Calculated properties

- (112) Zn2GeS4 surface [I-4, #82]: HSE06, with the vacuum from r2SCAN+rVV10 ionization energy (HSE06) 7.49 eV, E_vac − E_CBM (HSE06, most stable face) 4.35 eV
- (0001) AgScP2S6 surface [P-31c, #163]: HSE06, with the vacuum from r2SCAN+rVV10 ionization energy (HSE06) 6.70 eV, E_vac − E_CBM (HSE06, most stable face) 3.76 eV
- (110) Tl3ICl2 surface [P4/mmm, #123]: HSE06, with the vacuum from r2SCAN+rVV10 ionization energy (HSE06) 5.89 eV, E_vac − E_CBM (HSE06, most stable face) 3.41 eV
- (001) K2CdI2F2 surface [I4/mmm, #139]: HSE06, with the vacuum from r2SCAN+rVV10 ionization energy (HSE06) 6.99 eV, EA (HSE06) 3.30 eV
- ThZnAsN [R-3m], (0001) surface: HSE06, with the vacuum from r2SCAN+rVV10 ionization energy (HSE06) 4.56 eV, E_vac − E_CBM (HSE06, most stable face) 3.16 eV
- CdCl2 [R-3m], (0001) surface: HSE06, with the vacuum from r2SCAN+rVV10 ionization energy (HSE06) 8.83 eV, E_vac − E_CBM (HSE06, most stable face) 3.91 eV
- (100) TlSbO2 surface [P21/m, #11]: HSE06, with the vacuum from r2SCAN+rVV10 ionization energy (HSE06) 5.38 eV, EA (HSE06) 2.49 eV
- (111) vacancy-ordered double perovskite Cs2PdBr6 surface, against: TiO2: HSE06, with the vacuum from r2SCAN+rVV10 ionization energy (HSE06) 6.75 eV, EA (HSE06) 5.27 eV
- (0001) Li2PbCl6 surface [P-31m, #162]: HSE06, with the vacuum from r2SCAN+rVV10 ionization energy (HSE06) 8.97 eV, EA (HSE06) 6.24 eV
- (001) KAs4O6F surface [C2/m, #12]: HSE06, with the vacuum from r2SCAN+rVV10 ionization energy (HSE06) 5.94 eV, E_vac − E_CBM (HSE06, most stable face) 1.55 eV
- (001) NaHgCl3 surface [Pnma, #62]: HSE06, with the vacuum from r2SCAN+rVV10 ionization energy (HSE06) 7.66 eV, E_vac − E_CBM (HSE06, most stable face) 3.63 eV
- (0001) CaBiO2Cl surface [R-3m, #166]: HSE06, with the vacuum from r2SCAN+rVV10 ionization energy (HSE06) 9.46 eV, E_vac − E_CBM (HSE06, most stable face) 6.28 eV
- (10-10) HgTe surface [P3221, #154]: HSE06, with the vacuum from r2SCAN+rVV10 ionization energy (HSE06) 5.14 eV, EA (HSE06) 4.09 eV [observed: HgTe (F-43m): ionisation energy 5.5 eV (photoelectric threshold), electron affinity 5.5 eV]
- (001) Cu2Al2SeS3 surface [C2, #5], against: water: HSE06, with the vacuum from r2SCAN+rVV10 ionization energy (HSE06) 6.21 eV, EA (HSE06) 3.26 eV
- (0001) ordered AlTe0.5Se0.5 surface [P-3m1, #164]: HSE06, with the vacuum from r2SCAN+rVV10 ionization energy (HSE06) 5.12 eV, E_vac − E_CBM (HSE06, most stable face) 3.64 eV
- (001) CuScS2 surface [P2/m, #10]: HSE06, with the vacuum from r2SCAN+rVV10 ionization energy (HSE06) 5.52 eV, E_vac − E_CBM (HSE06, most stable face) 3.90 eV
- (001) Hf2Br6Cl surface [P-1, #2], against: TiO2: HSE06, with the vacuum from r2SCAN+rVV10 ionization energy (HSE06) 5.10 eV, EA (HSE06) 3.90 eV
- (0001) ScOI surface [R-3m, #166]: HSE06, with the vacuum from r2SCAN+rVV10 ionization energy (HSE06) 5.54 eV, E_vac − E_CBM (HSE06, most stable face) 3.36 eV
- (001) CsLuO2 surface [P21/m, #11]: HSE06, with the vacuum from r2SCAN ionization energy (HSE06) 2.24 eV, EA (HSE06) -0.45 eV
- CaSiF6 [R-3], (01-12) surface: HSE06, with the vacuum from r2SCAN+rVV10 ionization energy (HSE06) 11.16 eV, E_vac − E_CBM (HSE06, most stable face) 0.93 eV
- (010) BiSb3O4F12 surface [P1, #1]: HSE06, with the vacuum from r2SCAN+rVV10 ionization energy (HSE06) 10.99 eV, E_vac − E_CBM (HSE06, most stable face) 7.49 eV
- (110) ordered BeTe0.5Se0.5 surface [I-42d, #122]: HSE06, with the vacuum from r2SCAN+rVV10 ionization energy (HSE06) 5.93 eV, E_vac − E_CBM (HSE06, most stable face) 3.10 eV
- (110) double perovskite Cs2NaBiCl6 surface, against: GaAs: HSE06, with the vacuum from r2SCAN+rVV10 ionization energy (HSE06) 7.39 eV, EA (HSE06) 2.70 eV
- (10-1) ThTeCl2 surface [P21/m, #11]: HSE06, with the vacuum from r2SCAN+rVV10 ionization energy (HSE06) 6.02 eV, E_vac − E_CBM (HSE06, most stable face) 3.67 eV